Simulation summary

PBE0-D3(BJ)//ωB97X-D3(BJ) predicts that the gas-phase dissociation Pt(CO)3(PH3) → Pt(CO)2(PH3) + CO (remark: not checked against measurements) has a bond dissociation energy at 0 K of 0.85 eV. PBEsol on r2SCAN+rVV10 geometries predicts that a free-standing Hf$_{0.5}$Zr$_{0.5}$O$_2$ slab (parent phase: monoclinic P21/c, orientation: ($\bar{1}$11), cation layers: 6) (Hf and Zr in alternate planes, bare, doped with 2 La for Hf and 1 O vacancy per 44 Å² cell, dopants in the outermost cation layer) (remark: the same calculation in r2SCAN+rVV10 missed its lab check) has an E$_{seg}$ vs. slab center (negative favors segregation) of -1.427 eV per La. hybrid DFT (HSE06) gives the Mg-H pair (Mg$_{\mathrm{Hf}}$–H$_{\mathrm{i}}$) in orthorhombic hafnium(IV) oxide (Pca2$_1$) (energetically preferred configuration in each charge state) (remark: not checked against measurements) a hydrostatic strain-induced shift in formation energy for charge state q = -1 at ΔV/V = -1.5%, with E$_F$ at the valence band maximum of 40 meV, a hydrostatic strain-induced shift in formation energy for charge state q = -1 at ΔV/V = +1.5%, with E$_F$ at the valence band maximum of -46 meV, a strain-induced shift in formation energy under -2% in-plane biaxial strain on (001), q = -1, E$_F$ = E$_{VBM}$ of -35 meV, a strain-induced shift in formation energy under +2% in-plane biaxial strain on (001), q = -1, E$_F$ = E$_{VBM}$ of -51 meV, a strain-induced shift in formation energy for charge state q = -1 with E$_F$ at the valence band maximum, uniaxial stress along [100], ε = -1% of -15 meV and a strain-induced shift in formation energy for charge state q = -1 with E$_F$ at the valence band maximum, uniaxial stress along [100], ε = +1% of 9 meV. PBEsol + Boltzmann transport with a constant relaxation time predicts that NbPd2 (Immm) (r2SCAN structure, axes a < b < c) (remark: the same calculation in r2SCAN missed its lab check on Hall coefficients for a constant mean free path; the mean Hall coefficient's sign depends on the scattering that is assumed; so anisotropic that a polycrystal's value can lie far from the mean) has an ordinary Hall coefficient R$_0$ at 295 K in a weak field parallel to a (negative for electron-like carriers) of 0.425 ×10⁻¹⁰ m³/C, an ordinary R$_H$ (B ∥ b, B → 0, 295 K) of -1.31 ×10⁻¹⁰ m³/C, a 295 K low-field ordinary Hall coefficient (B along c, electrons negative, holes positive) of 0.380 ×10⁻¹⁰ m³/C and an ordinary R$_H$ at 295 K (low-field limit, directional average, negative if electron-like) of -0.167 ×10⁻¹⁰ m³/C. r2SCAN molecular dynamics gives the Al primary knock-on atom (PKA) in aluminum(III) oxide (corundum phase, site bonded to 6 oxygen atoms, 190-atom box at 0 K, one simulation with 88.7 eV transferred to the atom, knock-on in the [1 -0.1 -0.9 0.02] direction, 42° from head-on with a bonded neighbor, initial line of flight missing the aluminum atom 2.8 Å ahead by 0.5 Å) a kinetic energy of the primary knock-on atom at 3.13 fs of 79.93 eV, a kinetic energy of the primary knock-on atom at 4.98 fs of 67.00 eV, a kinetic energy of the primary knock-on atom at 7.49 fs of 46.54 eV, a kinetic energy of the primary knock-on atom at 11.15 fs of 20.27 eV, a kinetic energy of the primary knock-on atom at 16.17 fs of 2.52 eV and a kinetic energy of the primary knock-on atom at 24.49 fs of 0.54 eV. harmonic transition-state theory on optB88-vdW//rev-vdW-DF2 predicts that the dissociation step *N$_2$ → 2 *N on the (110) facet of NiAl terminated by both Al and Ni (remark: the same calculation in rev-vdW-DF2 missed its lab check on barriers) has a lg(k$_{fwd}$/s⁻¹) at 200 °C of -7.4, a lg(k$_{fwd}$/s⁻¹) at 300 °C of -4.1, a lg(k$_{fwd}$/s⁻¹) at 400 °C of -1.7, a log10(k$_{rev}$/s⁻¹) at 300 °C, per site at unit coverages of -9.8 and a log10 of the reaction probability per incident gas molecule at 300 °C of -18.5. hybrid DFT (HSE06) gives C on O's site next to interstitial H in HfZrO4 (Pc) (polar orthorhombic phase, Hf and Zr in alternate (001) planes, charge 0, spin 1/2, on the O site with 2 Hf and 1 Zr at a mean 2.11 Å, about C1 symmetry, nucleus: O with 2 Zr at 2.03 to 2.14 Å and 1 Hf at 2.18 Å, 2.76 Å from the atom with the most spin) (remark: this charge is never the stable one) a ¹⁷O A-tensor eigenvalue of smallest magnitude of -6.29 MHz, an intermediate-magnitude principal value of the ¹⁷O hyperfine tensor of -6.48 MHz, a ¹⁷O principal hyperfine coupling constant (largest in magnitude) of -26.1 MHz and a core contribution to the ¹⁷O Fermi contact term of 5.26 MHz. r2SCAN+rVV10 predicts that wurtzite AlN with 4.17% Ga and 4.17% Y on the cation sublattice (σ = 0, single SQS configuration, Al$_{44}$Ga$_2$Y$_2$N$_{48}$) has a mean in-plane Born effective charge of N (plane normal to c) of -2.57 e and a mean BEC of N along c of -2.72 e. r2SCAN + spin-orbit coupling + Boltzmann transport with a constant mean free path predicts that orthorhombic CaAu (Cmcm) (at the r2SCAN equilibrium geometry, lattice constants ordered a < c < b) (remark: not checked against measurements) has a relative resistivity change in a transverse magnetic field (orbital effect, averaged over three axes, B times mean free path of 100 T nm) of 1.4 %, a relative resistivity change in a transverse magnetic field (orbital effect, averaged over three axes, B times mean free path of 1000 T nm) of 38 %, an ordinary (orbital) longitudinal magnetoresistance averaged over three axes at a field–mean-free-path product of 100 T nm of 0.43 % and an ordinary (orbital) longitudinal magnetoresistance averaged over three axes at a field–mean-free-path product of 1000 T nm of 12 %. r2SCAN-D4//ωB97X-D3(BJ) gives the gas-phase reaction MoOF4 + Si(OH)(OSiH3)3 → MoO(OH)F3 + SiF(OSiH3)3 (second reactant: a molecular model of a lone silanol; surface modeled: silica) (remark: not checked against measurements) an enthalpy change of the reaction at 298 K of -15.7 kJ mol⁻¹. HSE06 on r2SCAN geometries gives an O atom (bonded to 2 In and 2 Ga; 3.36 Å from the defect) at an O vacancy holding one H (charge -1; as H on metal; the missing O was bonded to 2 In, 1 Ga and 1 Zn; nearest metals In at 2.0 Å, In at 2.2 Å, Ga at 2.2 Å, Zn at 2.3 Å and Ga at 3.5 Å) in amorphous In-Ga-Zn-O (In:Ga:Zn = 1:3:2) (remark: such values missed their lab check; a learned potential made the glass; metals trap two of the electrons, and in HSE06 such forms are almost never as stable as charge +1) a ¹⁷O NMR quadrupolar coupling parameter C_Q of 2.85 MHz. rev-vdW-DF2 gives CH$_2$CC* on Mo(110) (remark: this method missed its lab check) a formation energy referenced to gas-phase CH$_4$ and H$_2$ of 2.33 eV. a collision-limit estimate on PBE0-D3(BJ) predicts that the gas-phase reaction CoCl2(thf) → CoCl2 + THF (thf: tetrahydrofuran) (remark: not checked against measurements) has a log10(k∞,max/s⁻¹) at 200 °C of 7.4, a log10(k∞,max/s⁻¹) at 300 °C of 9.1 and a log10(k∞,max/s⁻¹) at 400 °C of 10.3. ωB97M-V/SMD//B3LYP-D4 gives H$_3$PO$_4$-induced splitting of SiF$_3$-OSi(OSiH$_3$)$_3$ (SiO$_2$ model cluster) at its Si–O bond under aqueous conditions (with 3 extra explicit water molecules and 1 M etchant, via an associative route) (remark: this method missed its lab check) a Gibbs energy of activation at 25 °C taken as the largest increase from the reactants or any preceding minimum of 46.7 kJ mol⁻¹, a lg(k/s⁻¹) per bond from Eyring theory at 25 °C and c(etchant) = 1 mol/L of 4.6 and an Eyring log(k$_2$/M⁻¹ s⁻¹) per bond at 25 °C and infinite dilution of 4.6. DFT (PBEsol) predicts that a Mg atom occupying an Al lattice site in tetragonal zirconium trialuminide (I4/mmm) (Al 4e site, D0_23 structure) (remark: not checked against measurements) has a relative formation energy of Mg (most stable site = 0) under extreme Al-rich conditions, at which a native defect forms at no energy cost of 1.05 eV, a relative formation energy of Mg (most stable site = 0) under extreme Zr-rich conditions, at which a native defect forms at no energy cost of 0.04 eV and a relative formation energy of Mg (most stable site = 0) at chemical potentials midway between the two limits of 0.04 eV. r2SCAN+rVV10 gives a C atom (bonded to H and 2 C, and to Rh of the surface; one of 3 alike) of intact adsorbed pyridine on clean Rh(111) surface (adsorbate coverage of 1.01 per nm²) a r(C-H) of 1.09 angstrom, a length of the shortest carbon–carbon bond of 1.43 angstrom, a longest C–C bond length of 1.46 angstrom, a C–Rh(surf) bond length of 2.17 angstrom and a z − z(top heavy atom of the adsorbate-free surface) of 2.2 angstrom.